Crystal & Space group & System & Functional & Remark & Result & measured \\
\hline
Rb2TeO2F4 & I4/m & - & SevenNet-l3i5 (machine-learned potential) & - & isotropic shear modulus μ (Hill approximation) 5.97 GPa; aggregate Young's modulus Y (VRH) 14.93 GPa; second-order elastic constant C11 15.88 GPa; second-order elastic constant C12 5.77 GPa; second-order elastic constant C13 6.41 GPa; second-order elastic constant C33 21.95 GPa & - \\
chalcopyrite AgTlTe2 & - & - & DFT-PBEsol & - & ΔH_f -0.1 eV atom⁻¹ & AgTlTe2 (phase not stated): formation enthalpy -62.1 kJ/mol (298 K, EMF) \\
Y3ScGa4O12 & Pm & - & DFT-r2SCAN & - & polycrystalline transverse sound velocity 3.907 km s⁻¹; Debye temperature (elastic) 588.9 K & - \\
Al5PSb4 & R3m & - & DFT-r2SCAN & - & average electron effective mass 0.18 m₀ & - \\
VRhTe & F-43m & - & DFT-PBEsol & - & DOS within ~0.2 eV of E_F 1.340 states/eV per atom; ⟨v_F⟩ 1.704 10⁵ m/s; spin polarisation in the vicinity of the Fermi level 99.97 %; isotropic shear modulus μ (Hill approximation) 25.23 GPa; aggregate Young's modulus Y (VRH) 71.26 GPa; second-order elastic constant C11 161.3 GPa & - \\
Pb3SSe2 & C2/c & - & DFT-HSE06 & - & ΔH_f -0.6 eV atom⁻¹ & - \\
Ba2CeSnO6 & Fm-3m & - & PBEsol+SOC & - & computed E_gap 2.3 eV & - \\
CaScPd2As2 & P-3m1 & - & DFT-r2SCAN & - & ΔH_f -1.1 eV atom⁻¹ & - \\
Ge20H46N2O2Zn2 & P-1 & - & HSE06+D3 & - & mean atomic volume 15 Å³ per atom & - \\
LiSc4Ir2 & R-3m & - & DFT-PBEsol & - & mean atomic volume 19 Å³ per atom & - \\
Y3ZnGa2 & I4/mmm & - & DFT (LDA) & - & DOS within ~0.4 eV of E_F 0.626 states/eV per atom & - \\
Cd2Pb2Se3Te & P3m1 & - & DFT (LDA) & doubtful: it includes the strain energy of another functional's geometry & ΔH_f -0.3 eV atom⁻¹ & - \\
Rb2Ag2ZrSe4 & C222 & - & DFT-r2SCAN & - & strong-absorption edge at α = 10 × 10⁴ cm⁻¹ 2.907 eV; reflectance at 589 nm 19.73 %; refractive index at 589 nm 2.598; optical constant k at λ = 589 nm 0.000; refractive index at 193 nm 1.933; optical constant k at λ = 193 nm 1.101 & - \\
UIn & P4/mmm & - & PET-OMat-S (machine-learned potential) & - & K_0 62 GPa & - \\
MgNbCo2 & Fm-3m & - & DFT-PBEsol & - & computed E_gap 0.0 eV & - \\
Ba3ScTi2O9 & P-3m1 & cell parameters taken from Ba3ScMn2O9 & DFT-PBEsol & - & DOS within ~0.4 eV of E_F 0.552 states/eV per atom & - \\
CoGe2 & C2/m & +1% isotropic strain within the (001) plane & HISS & - & computed E_gap 0.0 eV & unstrained CoGe2 (phase not stated): band gap 0 eV (metallic, no gap) \\
V2MoS8 & Cmm2 & at a pressure of 0.5 GPa & rev-vdW-DF2 & - & DOS within ~0.4 eV of E_F 0.374 states/eV per atom & - \\
Mn2Fe2PtNi3 & C2/m & - & PET-OMat-S (machine-learned potential) & - & Debye temperature (elastic) 355.2 K & - \\
C4Cl3CoO4Ge & R3 & - & PET-OMAD-S+D3(BJ) (machine-learned potential) & - & mean atomic volume 19 Å³ per atom & - \\
CeSi2 & I41/amd & - & v2-sregTM & - & DOS within ~0.2 eV of E_F 1.503 states/eV per atom & - \\
Li2MgSnS4 & I-4 & - & MACE-MPA-0 (machine-learned potential) & - & lowest zone-centre optic mode frequency (negative when imaginary) 113.4 cm⁻¹ & - \\
Ca2LaPt2PdCd3 & Amm2 & - & DFT-PBEsol & - & mean atomic volume 22 Å³ per atom & - \\
Fe2NiSn & P4/mmm & - & HISS & - & DOS within ~0.2 eV of E_F 0.267 states/eV per atom; spin polarisation in the vicinity of the Fermi level -17.53 %; largest local spin magnetic moment μ_spin 3.278 μB & - \\